Zr5NbC5 (C2/m, #12) (-0.75% uniaxial strain along [001]) was studied in HSEsol, where its density of states within about 0.4 eV of the Fermi level equals 0.255 states/eV per atom, its energy relative to the unstrained cell equals 0.955 meV/atom and its uniaxial stress, positive in tension equals -2.996 GPa.